Simulation summary

crystal	symmetry	theory	density ρ [g/cm^3]	average distance from each atom to its closest neighbor [Å]	lattice parameter a [Å]	unit cell dimension c [Å]	mean bond length between the Te site and its 4 nearest neighbours [Å]
ordered Cd0.75Hg0.25Te	R3m, #160	DFT (r2SCAN)	6.162	2.840	4.642	45.42	2.841